| Compound | Case | Method | Remark | Segregation energy relative to the film center (negative = favorable) [eV per Al] |
|---|---|---|---|---|
| substrate-free ZrO₂ film 6 cation layers thick, cut parallel to the (101) plane of the tetragonal P42/nmc crystal | indexed on a 3.6 × 3.6 × 5.2 Å cell, with 2 H2O taken up on each face, doped with 2 Al for Zr and 1 O vacancy per 45 Å² cell, dopants in the second cation layer | LDA on r2SCAN+rVV10 geometries | the same calculation in r2SCAN+rVV10 missed its lab check; includes a lasting rearrangement of the host; the doped film is only metastable with the dopants in the middle | -0.472 |